DFT results

MnCoPt₃Ni₃ (space group Pmmm), superlattice with 2/2 periodicity by PET-OMat-S (machine-learned potential) → average volume per atom 13.0 Å3/atom
In₃GaTe₂S₂ (space group P3m1) by optB86b-vdW → directionally averaged hole effective mass (harmonic mean) 1.376 m₀
CoNiTe₄ (space group P3̄m1), superlattice with 1/1 periodicity by DFT (PBE) → DOS near E_F (about ±0.4 eV) 0.516 states/eV per atom
TiTaWVC₂ (space group Pm), superlattice with 1/1 periodicity by PET-MAD-S 1.6 (machine-learned potential) → bulk modulus B 237 GPa
LaYGe₄ (space group P6/mmm), superlattice with 2/2 periodicity by DFT (r2SCAN) → DOS near E_F (about ±0.4 eV) 0.496 states/eV per atom
CuIr (space group P4/mmm), superlattice with 1/1 periodicity by DFT (PBE) → theoretical density 15.80 g cm⁻³, mean nearest-neighbour distance 2.663 Å, unit-cell parameter a 2.679 Å, c-axis lattice parameter 3.745 Å, average bond length from Ir to its 12 closest atoms 2.668 Å, average bond length from Cu to its 12 closest atoms 2.668 Å
Ga4SbPAs2 (space group Pm), 1 + 1 superlattice by DFT (PBEsol) → average bond length from P to its 4 closest atoms 2.409 Å, average bond length from Sb to its 4 closest atoms 2.573 Å
KNaH₂O₂ (space group Pm) by DFT (PBEsol) → average bond length from K to its 15 closest atoms 2.918 Å